DFT results

## monoclinic Sc3Rh7As4 in C2/m, no. 12
DFT (r2SCAN) results
shortest Rh–As bond length: 2.35 Å
shortest Sc–As bond length: 2.77 Å
shortest Sc–Rh bond length: 2.83 Å

## monoclinic Cs3NpF6 in C2/m, no. 12
r2SCAN+U results
shortest Np–F bond length: 2.32 Å
shortest Cs–F bond length: 2.91 Å

## tetragonal MgPd6Pt2 in P42/mnm, no. 136
DFT (r2SCAN) results
shortest Mg–Pd bond length: 2.74 Å
shortest Pd–Pt bond length: 2.75 Å

## Mg2Ni5B2As in P4/mbm
DFT (r2SCAN) results
shortest Ni–B bond length: 2.06 Å
shortest Mg–B bond length: 2.49 Å
shortest Ni–As bond length: 2.49 Å